Task: estimate the r²SCAN+rVV10 result for monoclinic Hf0.25Zr0.75O2, space group P21/c, doped with calcium (3.12% of cation sites) and containing 1.56% compensating oxygen vacancies (stress-free, Zr24Hf7CaO63 SQS supercell, one configuration) (remark: not checked against measurements).
Answer: minimum pseudocubic lattice parameter 5.135 angstrom, intermediate pseudo-cubic cell parameter 5.219 angstrom and largest pseudocubic lattice parameter 5.303 angstrom

Q: What does r²SCAN+rVV10 give for Ti-substituted Hf0.5Zr0.5O2 with the tetragonal P42/nmc structure and an Ti cation fraction of 6.25% (Hf15Zr15Ti2O64 SQS supercell, one configuration, matched to the polar phase's (001) plane at 0% biaxial strain, own lowest-energy orientation) (remark: not checked against measurements)?
A: The minimum pseudocubic lattice parameter is 5.019 angstrom, the intermediate pseudo-cubic cell parameter is 5.065 angstrom and the largest pseudocubic lattice parameter is 5.243 angstrom.

Task: estimate the r²SCAN result for Ti-substituted ZrO2 with the tetragonal P42/nmc structure and an Ti cation fraction of 6.25% (Zr30Ti2O64 SQS supercell, one configuration, matched to the polar phase's (111) plane at -3% biaxial strain, own lowest-energy orientation) (remark: not checked against measurements; the tetragonal cell is distorted, and is tetragonal only on average).
Answer: minimum pseudocubic lattice parameter 5.102 angstrom, intermediate pseudo-cubic cell parameter 5.112 angstrom and largest pseudocubic lattice parameter 5.336 angstrom

Q: What does DFT-LDA give for Si-substituted ZrO2 with the tetragonal P42/nmc structure and an Si cation fraction of 6.25% (Zr30Si2O64 SQS supercell, one configuration, matched to the polar phase's (001) plane at +1% biaxial strain, own lowest-energy orientation) (remark: not checked against measurements; the tetragonal cell is distorted, and is tetragonal only on average)?
A: The minimum pseudocubic lattice parameter is 4.982 angstrom, the intermediate pseudo-cubic cell parameter is 5.054 angstrom and the largest pseudocubic lattice parameter is 5.289 angstrom.

Q: What does DFT-LDA give for orthorhombic antipolar ZrO2 (space group No. 61, Pbca) containing zinc on 9.38% of its cation sites and charge-balancing oxygen vacancies on 4.69% of its O sites (stress-free, Zr29Zn3O61 SQS supercell, one configuration) (remark: not checked against measurements)?
A: The minimum pseudocubic lattice parameter is 5.000 angstrom, the intermediate pseudo-cubic cell parameter is 5.051 angstrom and the largest pseudocubic lattice parameter is 5.154 angstrom.

Q: What does r²SCAN+rVV10 give for baddeleyite-type (P21/c) HfO2 with 12.5% W substitution and 6.25% charge-compensating vacancies, both as a share of cation sites (stress-free, Hf26W4O64 SQS supercell, one configuration) (remark: not checked against measurements)?
A: The minimum pseudocubic lattice parameter is 5.084 angstrom, the intermediate pseudo-cubic cell parameter is 5.148 angstrom and the largest pseudocubic lattice parameter is 5.267 angstrom.

Q: What does r²SCAN give for t-phase (P42/nmc) HfO2 with Ce dopants on 12.5% of cation sites filling adjacent cation planes in turn, planes normal to b in the polar phase (no applied stress or strain, modeled with a Hf28Ce4O64 cell) (remark: the tetragonal cell has distorted in this method)?
A: The minimum pseudocubic lattice parameter is 5.113 angstrom, the intermediate pseudo-cubic cell parameter is 5.146 angstrom and the largest pseudocubic lattice parameter is 5.226 angstrom.

Q: What does GGA-PBEsol give for monoclinic (P21/c) HfO2 with La on 12.5% of the cation sites and compensating vacancies on 3.12% of the O sites, with the dopants clustered on neighbouring sites (stress-free, Hf28La4O62 cell) (remark: not checked against measurements)?
A: The minimum pseudocubic lattice parameter is 5.179 angstrom, the intermediate pseudo-cubic cell parameter is 5.186 angstrom and the largest pseudocubic lattice parameter is 5.346 angstrom.

Q: What does r²SCAN+rVV10 give for monoclinic (P21/c) Hf0.5Zr0.5O2 with Al on 12.5% of the cation sites, Ti on 6.25% of the cation sites and compensating vacancies on 3.12% of the O sites (stress-free, one quasi-random Hf13Zr13Al4Ti2O62 cell) (remark: not checked against measurements)?
A: The minimum pseudocubic lattice parameter is 5.070 angstrom, the intermediate pseudo-cubic cell parameter is 5.100 angstrom and the largest pseudocubic lattice parameter is 5.268 angstrom.

Task: estimate the DFT-LDA result for Ce-substituted Hf0.5Zr0.5O2 with the tetragonal P42/nmc structure and an Ce cation fraction of 12.5% (Hf14Zr14Ce4O64 SQS supercell, one configuration, matched to the polar phase's (111) plane at -2% biaxial strain, own lowest-energy orientation) (remark: not checked against measurements).
Answer: minimum pseudocubic lattice parameter 5.043 angstrom, intermediate pseudo-cubic cell parameter 5.056 angstrom and largest pseudocubic lattice parameter 5.125 angstrom

Q: What does GGA-PBEsol give for non-polar orthorhombic (Pbcn) HfO2 (clamped to the polar phase's (001) plane at -3% biaxial strain, in its own lowest orientation) (remark: not checked against measurements)?
A: The minimum pseudocubic lattice parameter is 4.867 angstrom, the intermediate pseudo-cubic cell parameter is 5.071 angstrom and the largest pseudocubic lattice parameter is 5.800 angstrom.

Q: What does DFT-LDA give for antipolar orthorhombic (Pbca) HfO2 with Sc on 3.12% of the cation sites and Ta on 3.12% of the cation sites (stress-free, one quasi-random Hf30ScTaO64 cell) (remark: not checked against measurements)?
A: The minimum pseudocubic lattice parameter is 4.943 angstrom, the intermediate pseudo-cubic cell parameter is 4.997 angstrom and the largest pseudocubic lattice parameter is 5.172 angstrom.